Calculated properties

formula	symmetry	system	expt.	functional	result
RhMo$_{2}$Ti$_{3}$	#123	-	-	PET-OMat-S (machine-learned potential)	G$_{VRH}$ 34.55 GPa; Young's modulus (Voigt–Reuss–Hill average) 97.21 GPa; elastic tensor component C$_{11}$ 233.8 GPa; elastic tensor component C$_{12}$ 155.4 GPa; elastic tensor component C$_{13}$ 132.8 GPa; elastic tensor component C$_{33}$ 255.5 GPa
ZnCd$_{3}$S$_{3}$Te	#160	-	-	PET-OMAD-S (machine-learned potential)	G$_{VRH}$ 18.53 GPa; Young's modulus (Voigt–Reuss–Hill average) 50.14 GPa; elastic tensor component C$_{11}$ 84.14 GPa; elastic tensor component C$_{12}$ 42.01 GPa; elastic tensor component C$_{13}$ 41.26 GPa; elastic tensor component C$_{33}$ 94.54 GPa
LiAl2TaO6	Pnnm	-	-	MACE-MPA-0 (machine-learned potential)	G$_{VRH}$ 97.42 GPa; Young's modulus (Voigt–Reuss–Hill average) 244.6 GPa; ν$_{VRH}$ 0.255; aggregate compressional wave velocity V$_{P}$ 7.331 km s⁻¹; speed of sound (shear waves, polycrystal) 4.202 km s⁻¹; Debye temperature from elastic constants 641.5 K
MgBa$_{2}$SeO$_{6}$	#225	-	-	r²SCAN	G$_{VRH}$ 81.05 GPa; Young's modulus (Voigt–Reuss–Hill average) 201.8 GPa; elastic tensor component C$_{11}$ 199.4 GPa; elastic tensor component C$_{12}$ 98.16 GPa; elastic tensor component C$_{44}$ 111.1 GPa; ν$_{VRH}$ 0.245
PbSn$_{7}$Rh$_{4}$	#215	-	-	HSE	G$_{VRH}$ 29.75 GPa; Young's modulus (Voigt–Reuss–Hill average) 82.09 GPa; highest Γ-point phonon frequency of the simulation cell 183.9 cm^-1; mixing enthalpy with respect to Fm-3m RhSn$_{2}$ and Fm-3m RhPb$_{2}$ 4.717 meV/atom; ν$_{VRH}$ 0.380; aggregate compressional wave velocity V$_{P}$ 4.044 km s⁻¹
HfRh2Pt	P4/mmm	-	-	MACE-MPA-0 (machine-learned potential)	G$_{VRH}$ 112.0 GPa; Young's modulus (Voigt–Reuss–Hill average) 287.8 GPa; elastic tensor component C$_{11}$ 331.9 GPa; elastic tensor component C$_{12}$ 156.3 GPa; elastic tensor component C$_{13}$ 176.9 GPa; elastic tensor component C$_{33}$ 320.4 GPa
AlPt$_{2}$Fe$_{2}$	#12	-	-	MACE-MPA-0 (machine-learned potential)	G$_{VRH}$ 59.27 GPa; Young's modulus (Voigt–Reuss–Hill average) 160.9 GPa; ν$_{VRH}$ 0.357; aggregate compressional wave velocity V$_{P}$ 4.603 km s⁻¹; speed of sound (shear waves, polycrystal) 2.170 km s⁻¹; Debye temperature from elastic constants 302.0 K
Ga$_{2}$MgO$_{3}$Se	#1	-	-	SevenNet-l3i5 (machine-learned potential)	G$_{VRH}$ 29.29 GPa; Young's modulus (Voigt–Reuss–Hill average) 77.11 GPa; ν$_{VRH}$ 0.317; aggregate compressional wave velocity V$_{P}$ 5.040 km s⁻¹; speed of sound (shear waves, polycrystal) 2.611 km s⁻¹; Debye temperature from elastic constants 344.9 K
Ga$_{2}$CuLaAg	#119	-	-	MACE-MPA-0 (machine-learned potential)	G$_{VRH}$ 24.69 GPa; Young's modulus (Voigt–Reuss–Hill average) 66.28 GPa; elastic tensor component C$_{11}$ 109.9 GPa; elastic tensor component C$_{12}$ 36.61 GPa; elastic tensor component C$_{13}$ 62.99 GPa; elastic tensor component C$_{33}$ 85.79 GPa
GaAlZn$_{2}$Ag$_{2}$S$_{6}$	#1	-	-	GGA-PBEsol	G$_{VRH}$ 25.94 GPa; Young's modulus (Voigt–Reuss–Hill average) 69.71 GPa; ν$_{VRH}$ 0.344; aggregate compressional wave velocity V$_{P}$ 5.013 km s⁻¹; speed of sound (shear waves, polycrystal) 2.447 km s⁻¹
TaScSr$_{2}$O$_{6}$	#123	-	-	SevenNet-0 (machine-learned potential)	G$_{VRH}$ 86.90 GPa; Young's modulus (Voigt–Reuss–Hill average) 218.4 GPa; elastic tensor component C$_{11}$ 252.9 GPa; elastic tensor component C$_{12}$ 103.4 GPa; elastic tensor component C$_{13}$ 82.08 GPa; elastic tensor component C$_{33}$ 306.6 GPa
AlGaCu$_{2}$Te$_{4}$	#121	-	-	PET-OMAD-S+D3(BJ) (machine-learned potential)	G$_{VRH}$ 21.70 GPa; Young's modulus (Voigt–Reuss–Hill average) 58.14 GPa; elastic tensor component C$_{11}$ 77.54 GPa; elastic tensor component C$_{12}$ 52.08 GPa; elastic tensor component C$_{13}$ 51.50 GPa; elastic tensor component C$_{33}$ 78.16 GPa
IrTi$_{2}$Si$_{5}$	#21	-	-	PET-OMat-S (machine-learned potential)	G$_{VRH}$ 68.59 GPa; Young's modulus (Voigt–Reuss–Hill average) 177.6 GPa; ν$_{VRH}$ 0.295; aggregate compressional wave velocity V$_{P}$ 6.085 km s⁻¹; speed of sound (shear waves, polycrystal) 3.282 km s⁻¹; Debye temperature from elastic constants 452.9 K
Ga$_{2}$Cu$_{2}$ScMg	#164	-	-	PET-OMAD-S (machine-learned potential)	G$_{VRH}$ 48.25 GPa; Young's modulus (Voigt–Reuss–Hill average) 120.8 GPa; elastic tensor component C$_{11}$ 183.3 GPa; elastic tensor component C$_{12}$ 58.69 GPa; elastic tensor component C$_{13}$ 38.63 GPa; elastic tensor component C$_{33}$ 114.9 GPa
Ru$_{5}$WSi$_{4}$	#123	-	-	PET-MAD-S 1.6 (machine-learned potential)	G$_{VRH}$ 124.1 GPa; Young's modulus (Voigt–Reuss–Hill average) 317.3 GPa; elastic tensor component C$_{11}$ 438.2 GPa; elastic tensor component C$_{12}$ 128.9 GPa; elastic tensor component C$_{13}$ 148.2 GPa; elastic tensor component C$_{33}$ 425.2 GPa
CuAu$_{3}$La$_{2}$	#25	-	-	MACE-MPA-0 (machine-learned potential)	G$_{VRH}$ 14.52 GPa; Young's modulus (Voigt–Reuss–Hill average) 40.85 GPa; ν$_{VRH}$ 0.406; aggregate compressional wave velocity V$_{P}$ 2.917 km s⁻¹; speed of sound (shear waves, polycrystal) 1.159 km s⁻¹; Debye temperature from elastic constants 135.8 K
BiAg$_{2}$NaBr$_{3}$Cl$_{3}$	#1	-	-	GGA-PBEsol	G$_{VRH}$ 5.37 GPa; Young's modulus (Voigt–Reuss–Hill average) 14.81 GPa; highest Γ-point phonon frequency of the simulation cell 228.4 cm^-1; mixing enthalpy with respect to R3 NaAg$_{2}$BiBr$_{6}$ and R3 NaAg$_{2}$BiCl$_{6}$ 3.053 meV/atom; ν$_{VRH}$ 0.379; aggregate compressional wave velocity V$_{P}$ 2.397 km s⁻¹
AlB2P2As	Imm2	-	-	SevenNet-0 (machine-learned potential)	G$_{VRH}$ 41.56 GPa; Young's modulus (Voigt–Reuss–Hill average) 110.2 GPa; ν$_{VRH}$ 0.326; H$_{V}$ (empirical estimate) 6.275 GPa; aggregate compressional wave velocity V$_{P}$ 6.835 km s⁻¹; speed of sound (shear waves, polycrystal) 3.474 km s⁻¹
ZnCd$_{3}$S$_{2}$Te$_{2}$	#156	-	-	GGA-PBEsol	G$_{VRH}$ 16.41 GPa; Young's modulus (Voigt–Reuss–Hill average) 44.48 GPa; elastic tensor component C$_{11}$ 74.51 GPa; elastic tensor component C$_{12}$ 41.30 GPa; elastic tensor component C$_{13}$ 35.29 GPa; elastic tensor component C$_{33}$ 90.38 GPa
GaAl3N4	I-42m	-	-	GGA-PBEsol	G$_{VRH}$ 115.7 GPa; Young's modulus (Voigt–Reuss–Hill average) 290.5 GPa; elastic tensor component C$_{11}$ 283.6 GPa; elastic tensor component C$_{12}$ 155.8 GPa; elastic tensor component C$_{13}$ 155.5 GPa
CaBa$_{3}$Se$_{4}$	#123	-	-	PET-OMat-S (machine-learned potential)	G$_{VRH}$ 22.04 GPa; Young's modulus (Voigt–Reuss–Hill average) 55.14 GPa; elastic tensor component C$_{11}$ 64.34 GPa; elastic tensor component C$_{12}$ 31.98 GPa; elastic tensor component C$_{13}$ 14.05 GPa; elastic tensor component C$_{33}$ 82.86 GPa
SrRbCO$_{3}$F	#187	-	-	GGA-PBEsol	G$_{VRH}$ 24.12 GPa; Young's modulus (Voigt–Reuss–Hill average) 62.08 GPa; elastic tensor component C$_{11}$ 88.65 GPa; elastic tensor component C$_{12}$ 34.02 GPa; elastic tensor component C$_{13}$ 22.86 GPa
rhombohedral TiBaO$_{3}$	-	at 16 GPa	TiBaO3 (P4mm) at ambient pressure: Young's modulus = 110 GPa (ceramic, poled); TiBaO3 (tetragonal, P4mm) at ambient pressure: shear modulus = 67 GPa (293 K, polycrystal average from single-crystal data)	GGA-PBEsol	G$_{VRH}$ 144.7 GPa; Young's modulus (Voigt–Reuss–Hill average) 363.5 GPa; elastic tensor component C$_{11}$ 440.9 GPa; elastic tensor component C$_{12}$ 151.9 GPa; elastic tensor component C$_{13}$ 152.8 GPa
Sb$_{2}$SSe$_{2}$	#58	-	-	MACE-MPA-0 (machine-learned potential)	G$_{VRH}$ 13.58 GPa; Young's modulus (Voigt–Reuss–Hill average) 32.29 GPa; highest Γ-point phonon frequency of the simulation cell 217.4 cm^-1; ν$_{VRH}$ 0.189; aggregate compressional wave velocity V$_{P}$ 2.706 km s⁻¹; speed of sound (shear waves, polycrystal) 1.676 km s⁻¹
HgAg$_{2}$GeTe$_{4}$	#121	-	-	MACE-MPA-0 (machine-learned potential)	G$_{VRH}$ 11.00 GPa; Young's modulus (Voigt–Reuss–Hill average) 29.77 GPa; elastic tensor component C$_{11}$ 43.89 GPa; elastic tensor component C$_{12}$ 28.69 GPa; elastic tensor component C$_{13}$ 29.37 GPa; elastic tensor component C$_{33}$ 40.91 GPa
Si$_{2}$Sb$_{2}$Te$_{3}$Se$_{3}$	#1	-	-	MACE-MPA-0+D3(BJ) (machine-learned potential)	G$_{VRH}$ 10.92 GPa; Young's modulus (Voigt–Reuss–Hill average) 28.28 GPa; highest Γ-point phonon frequency of the simulation cell 471.4 cm^-1; mixing enthalpy with respect to R-3 SiSbTe$_{3}$ and R-3 SiSbSe$_{3}$ 3.019 meV/atom; ν$_{VRH}$ 0.294
LuAlBr5Cl	P1	-	-	rVV10	G$_{VRH}$ 8.92 GPa; Young's modulus (Voigt–Reuss–Hill average) 22.96 GPa; highest Γ-point phonon frequency of the simulation cell 304.4 cm^-1; mixing enthalpy with respect to C2 LuAlCl$_{6}$ and C2 LuAlBr$_{6}$ 0.710 meV/atom; ν$_{VRH}$ 0.288
CdSiSb2	I-42d	-	-	PET-OMat-S (machine-learned potential)	G$_{VRH}$ 19.32 GPa; Young's modulus (Voigt–Reuss–Hill average) 50.28 GPa; elastic tensor component C$_{11}$ 60.89 GPa; elastic tensor component C$_{12}$ 32.94 GPa; elastic tensor component C$_{13}$ 34.15 GPa; elastic tensor component C$_{33}$ 56.08 GPa
Ta$_{3}$WZr$_{2}$	#166	-	-	PET-OMat-S (machine-learned potential)	G$_{VRH}$ 42.25 GPa; Young's modulus (Voigt–Reuss–Hill average) 116.0 GPa; elastic tensor component C$_{11}$ 200.3 GPa; elastic tensor component C$_{12}$ 120.1 GPa; elastic tensor component C$_{13}$ 122.6 GPa; elastic tensor component C$_{33}$ 250.8 GPa
GaIn$_{2}$NaCl$_{4}$	#10	-	-	MACE-MPA-0 (machine-learned potential)	G$_{VRH}$ 6.90 GPa; Young's modulus (Voigt–Reuss–Hill average) 18.41 GPa; ν$_{VRH}$ 0.334; aggregate compressional wave velocity V$_{P}$ 2.941 km s⁻¹; speed of sound (shear waves, polycrystal) 1.469 km s⁻¹; Debye temperature from elastic constants 157.7 K
AlGa3P3Sb	P3m1	-	-	PET-MAD-S 1.6 (machine-learned potential)	G$_{VRH}$ 41.51 GPa; Young's modulus (Voigt–Reuss–Hill average) 104.1 GPa; elastic tensor component C$_{11}$ 126.2 GPa; elastic tensor component C$_{12}$ 47.00 GPa; elastic tensor component C$_{13}$ 32.15 GPa; elastic tensor component C$_{33}$ 160.4 GPa
ScBr2Cl	C2/m	-	-	PET-OMat-S+D3(BJ) (machine-learned potential)	G$_{VRH}$ 7.23 GPa; Young's modulus (Voigt–Reuss–Hill average) 18.48 GPa; highest Γ-point phonon frequency of the simulation cell 318.4 cm^-1; ν$_{VRH}$ 0.278